Calculated properties

## ordered Mg₀.₅Cd₀.₅Se (space group Cm, monoclinic), gallium dopant on a cadmium site (site 2 of 2), 1 of 8 replaced
BLYP+D3(BJ) results
calculated max. energy gap near EF: 1.432 eV
calculated energy gap between occupied and unoccupied states: 0.000 eV

## intermetallic Pt₃Cu₈ (space group C2/m, monoclinic), neutral interstitial carbon, 33 atoms per supercell
HSEsol results
remark: doubtful: the k-mesh, or the interpolation on it, may be too coarse
density of states within about 0.4 eV of the Fermi energy: 0.258 states/eV per atom

## (100) ordered Ba₀.₅Sr₀.₅Au₂ surface (space group Immm, orthorhombic), 7.1 Å slab
PBEsol results
vacuum work function: 3.34 eV

## (11-20) intermetallic LaHfAu₂Ga₂ surface (space group P-6m2, hexagonal), 4.4 Å slab
PBEsol results
density of states within about 0.2 eV of the Fermi energy: 1.164 states/eV per atom

## Sn₆Ge₁₄As (space group P1, triclinic), dopants far apart
PBEsol results
density of states within about 0.4 eV of the Fermi energy: 0.227 states/eV per atom

## Li₂HfCl₆ (lithium hafnium chloride), 2D slab
HSE12s results
E_vac − E_CBM: 3.44 eV

## GeSi₁₃ (space group P1, triclinic), neutral vacant silicon site (site 3 of 7), 42-atom cell, Ge-rich growth conditions
r2SCAN results
defect formation energy: 3.87 eV

## Ba₂MgP₂ (barium magnesium phosphide) (space group Cmc2₁, orthorhombic), (100) face, 8.9 Å slab
BEEF-vdW results
E_vac − E_CBM: 2.94 eV

## SrGa₄O₇ (strontium gallium oxide) (space group C2/c, monoclinic), mercury dopant on a gallium site (site 1 of 2), 1 of 8 replaced
mBEEF results
M_tot per cell: 1 Bohr magnetons
maximum local spin moment: 0.209 Bohr magnetons

## FrScSe₂ (francium scandium selenide) (space group P6₃/mmc, hexagonal), (11-20) face, 6.0 Å slab
PBEsol results
E_vac − E_CBM: 2.67 eV

## (100) intermetallic WRuNi₂ surface (space group I4/mmm, tetragonal), 3.6 Å slab
optPBE-vdW results
density of states within about 0.2 eV of the Fermi energy: 0.910 states/eV per atom

## Sn3TeO4Br2 (space group Amm2)
MS0 results
me*: 0.33 m_e

## intermetallic Zr₄Zn₂In₅ (space group P2/m, monoclinic), mercury dopant on a zinc site, doped with 16.7% mercury
LDA results
density of states within about 0.4 eV of the Fermi energy: 0.508 states/eV per atom

## SrCa₃Al₄O₁₀ (strontium calcium aluminum oxide) (space group P1, triclinic)
HSE06 results
average distance d_avg from Sr to the 7 nearest atoms: 2.531 Å

## intermetallic Mg₄RhPd₂Au (space group R-3m, rhombohedral), neutral magnesium on the rhodium site, 32 atoms per supercell
r2SCAN+SOC results
density of states within about 0.4 eV of the Fermi energy: 0.367 states/eV per atom

## zircon-type VGdO₄, lutetium dopant on a gadolinium site, 1 of 6 replaced
N12 results
M_tot per cell: 35 Bohr magnetons
maximum local spin moment: 6.752 Bohr magnetons

## NiGaF₆ (nickel gallium fluoride) (space group R-3, rhombohedral)
PET-OMat-S (machine-learned potential) results
B0: 44 GPa

## δ-MoN (space group P63mc), La substituting for Mo (site 1 of 2), 1 in 16
r2SCAN+SOC results
density of states within about 0.4 eV of the Fermi energy: 0.412 states/eV per atom

## Mg₂V₂O₇ (magnesium vanadium oxide) (space group C2/m, monoclinic), (110) face, 15.1 Å slab
MS1 results
calculated lowest direct band-gap energy E_dir: 3.284 eV

## intermetallic Sc₂Ni₃Cu₃ (space group R32, rhombohedral)
r2SCAN results
density of states within about 0.4 eV of the Fermi energy: 0.531 states/eV per atom

## chalcopyrite-type CuPN₂, nickel dopant on a copper site, 1 of 16 replaced
HSE06 results
calculated max. energy gap near EF: 2.829 eV
calculated energy gap between occupied and unoccupied states: 2.829 eV
M_tot per cell: 1 Bohr magnetons
maximum local spin moment: 0.930 Bohr magnetons

## calcium titanate-type Al₂MgO₄, vanadium dopant on an aluminum site, 1 of 12 replaced
HSE06 results
calculated max. energy gap near EF: 3.296 eV
calculated energy gap between occupied and unoccupied states: 3.296 eV
M_tot per cell: 2 Bohr magnetons
maximum local spin moment: 1.587 Bohr magnetons

## PbSnS2 (space group P21/c)
r2SCAN+rVV10 results
mean atomic volume: 25.4 Å³/atom

## Zn₂Ge₂SbP₃ (space group C2, monoclinic)
PBEsol results
mean atomic volume: 21.5 Å³/atom